DFT results

We ran HSE06 (relaxed in HSE06) on O interstitial in 2:3:1 (In:Ga:Zn) amorphous In-Ga-Zn oxide (remark: a learned potential made the glass; not checked against measurements; it may sooner change its charge at some sites; a lower hop is often missed) and found that its standard deviation over sites of the lowest single-hop barrier (charge -2, the spare oxide ion moves on) is 0.29 eV.
We ran DD-PBE0 on a single H trapped at an O vacancy in amorphous In–Si–O with an In:Si cation ratio of 14:1 (remark: a learned potential made the glass; not checked against measurements; in r2SCAN it would probably ionise first at some sites) and found that its standard deviation over sites of the lowest single-hop barrier (charge +1, from H on metal to a hydroxyl) is 0.23 eV and its standard deviation over sites of the lowest single-hop barrier (charge +1, H moves among the metals) is 0.28 eV.
When oxygen vacancy in amorphous Sn–Zn–O (Sn:Zn = 1:1) is calculated with HISS (remark: a learned potential made the glass; not checked against measurements), the standard deviation over sites of the lowest single-hop barrier (charge +2, the vacancy moves) is 0.31 eV.
We ran DD-PBE0 on a substitutional chlorine impurity (Cl_O) in an amorphous oxide of In and Ga in the atomic ratio 1:5 (remark: a learned potential made the glass; not checked against measurements; a lower hop is often missed; one hop doesn't show how mobile it is; the sites that gave a value needn't be typical) and found that its standard deviation over sites of the lowest single-hop barrier (charge +1, Cl moves to another place) is 0.68 eV.
We ran HSE06 on Cl interstitial in 5:1:3 (In:Ga:Zn) amorphous In-Ga-Zn oxide (remark: a learned potential made the glass; not checked against measurements; a lower hop is often missed; one hop doesn't show how mobile it is) and found that its standard deviation over sites of the lowest single-hop barrier (charge -1, Cl moves to another place) is 0.82 eV.